formula  symmetry  system  expt.  functional  remark  result
sphalerite-type CdTe  -  -  band gap = 1.44 eV (β, 300 K)  PBE+D3(BJ)  -  computed Eg 0.78 eV
LaBi3O8  Cm  +4.5% biaxial strain in the (100) plane  -  r2SCAN  doubtful  direction-averaged hole mass mh (harmonic mean) 2.666 m0; strain energy 32.59 meV atom⁻¹
tetragonal TiPbO₃  -  (001) biaxial strain, ε = -0.8%  -  PBE  doubtful: it relaxed to a cell whose proportions differ from the given one's by over 8%  computed Eg 1.99 eV
Zn₃Se₂Te  P6₃mc  -  -  PET-OMAD-S+D3(BJ) (machine-learned potential)  -  minimum optical phonon frequency ω_min at the Γ point (imaginary modes negative) 25.61 cm^-1
LaB₂O₄Cl  P-1  pressurized to 12 GPa  -  PBEsol  -  average electron effective mass 1.67 m0
MoSSe  P-6m2  -  -  vdW-DF-C09  -  average electron effective mass 0.65 m0
romarchite (SnO)  -  -  -  LDA  -  electronic DOS in a window of about ±0.2 eV centered on the Fermi energy 0.046 states/eV per atom
AlBaGe  P-6m2  (0001) biaxial strain, ε = +1.5%  -  PBEsol  without LO-TO splitting  highest phonon wavenumber at q = 0 (without LO–TO splitting) 322 cm^-1
Pt₂RuMo₃Si₃  P3m1  -  -  PET-OMat-S (machine-learned potential)  -  elastic stiffness c44 21.86 GPa
L12 AlCu₃  -  -  -  PBEsol  -  electronic DOS in a window of about ±0.2 eV centered on the Fermi energy 0.306 states/eV per atom; mean Fermi velocity ⟨vF⟩ 10.22 10⁵ m/s; structural energy difference relative to the Pmmm form -37.98 meV atom⁻¹
Mg₄As₂O₉  P-3c1  ordering with P-3c1 symmetry, 67% of pairs unlike  -  MACE-MPA-0 (machine-learned potential)  -  enthalpy of formation -2.13 eV atom⁻¹
NbZrHf₂Te₈  P-3m1  -  -  r2SCAN  -  electronic DOS in a window of about ±0.4 eV centered on the Fermi energy 0.370 states/eV per atom